Calculated properties

We ran r2SCAN+rVV10 on a cluster of 2 Pd atoms on α-cristobalite SiO2(101) with 4.9 surface F per nm² (best structure from the search, no reaction with the substrate) (remark: this method missed its lab check; this method wrongly makes the bulk metal magnetic) and found that its E_form per atom (vs. bulk metal) is 3.13 eV.
When a 5-atom Rh cluster on Si(111), with one CH3 on each top Si atom (lowest form found, unreacted with the surface) is calculated with rev-vdW-DF2 (remark: the same calculation in r2SCAN+rVV10 missed its lab check; an atom lies within the surface; may include a change of the surface itself; the lowest form lies wholly beneath the top layer; a much lower form may have been missed; the flat form isn't level), the E_form per atom (vs. bulk metal) is 0.28 eV, the E_b/n relative to isolated gas-phase atoms (positive = bound) is 5.83 eV and the dissociation energy into adsorbed 3-atom and 2-atom clusters is 1.92 eV.